{"compound": "IrWSe₅", "space_group": "#2", "method": "r2SCAN+rVV10", "energy above competing phases [meV/atom]": 67, "states at Fermi level [per eV per atom]": 0.20}